Simulation summary

Cs3SrBiZrTe3 (P21/c); r2SCAN; theoretical E_gap: 1.55 eV
rock-salt BaO (Fm-3m); HSE06; theoretical E_gap: 3.32 eV [measured: band gap 4.2 eV (single crystal)]
Ba2ZrPoO6 (Fm-3m); HSE06; theoretical E_gap: 3.99 eV
BeBr2 (Ibam); HSE06+D3; theoretical E_gap: 6.54 eV
HfRuP8 (P-31c); r2SCAN; theoretical E_gap: 0.00 eV
Ca3PbSe4 (Pm-3m); evGW0; theoretical E_gap: 1.97 eV
Y2O2(CO3) (Cmcm); HSE06; theoretical E_gap: 6.03 eV
KAgTa2Si4O14 (Pc); HSEsol; theoretical E_gap: 5.35 eV
K7Pd6Se12I (R3m); HSE06; theoretical E_gap: 1.40 eV
SnSe (Pnnm); HSE06; theoretical E_gap: 0.69 eV [measured: SnSe (Pnma): band gap 0.9 eV (approximate)]
BaSr5O6 (C2/m); HSE06; theoretical E_gap: 4.44 eV
Bi7Pt10O24 (P1); r2SCAN; theoretical E_gap: 0.00 eV
ScAl3N4 (Pmn21); r2SCAN; theoretical E_gap: 4.21 eV
Cd3Te2S (P3m1); HSE06; theoretical E_gap: 0.99 eV
BiSb3O6 (P213); HSE06; theoretical E_gap: 4.19 eV
CsGa5Te8 (I-4m2); HSE06; theoretical E_gap: 1.39 eV
Tl3PbNbO5 (Cm); HSE06; theoretical E_gap: 2.39 eV
La4BiHO3Te (Pmm2); HSE06 (remark: without spin-orbit coupling); theoretical E_gap: 0.27 eV
Ni2Al (Fm-3m); PBEsol; theoretical E_gap: 0.00 eV
BaLa2PtO5 (P4/mbm); HSE06; theoretical E_gap: 3.66 eV
LiSm9Ir4O24 (I41); HSE06 (remark: 4f levels left out); theoretical E_gap: 1.70 eV
TiCo4Be3 (P4/mmm); PBEsol; theoretical E_gap: 0.00 eV
Ga2SbAs (Pmn21); r2SCANh; theoretical E_gap: 0.63 eV [measured: GaAs0.5Sb0.5 (alloy, F-43m): band gap 0.81 eV]
MgSe2O5 (Pbcn); r2SCAN+rVV10; theoretical E_gap: 3.48 eV
RhSiSe (P21/c); HSE06; theoretical E_gap: 1.13 eV
CoAlO3 (R3c); r2SCAN; theoretical E_gap: 1.68 eV
Cu2CmBS4 (P3121); HSE06; theoretical E_gap: 2.19 eV
Sr3PbSeS3 (P4/mmm); HSE06; theoretical E_gap: 1.83 eV
AgGaSnSiP4 (Pc); HSE06; theoretical E_gap: 1.31 eV
LaBiTh2O4 (P4/nmm); HSE06; theoretical E_gap: 1.04 eV
TiV4WSi2 (Pm); r2SCAN; theoretical E_gap: 0.00 eV
La2Ti4O11 (R-3c); HSE06; theoretical E_gap: 3.74 eV